compound	functional	remark	E_m of the Ta vacancy along [001] [eV]	E_m of the Ta vacancy along [1-30] [eV]	E_m(Ta_i) along [001], self-interstitial [eV]	E_m(Ta_i) along [1-30], self-interstitial [eV]
Ta self-diffusion along the Σ5 (310)[001] symmetric tilt grain boundary in bcc Ta	RPBE	the same calculation in r2SCAN missed its lab check	1.11	1.11	0.83	0.83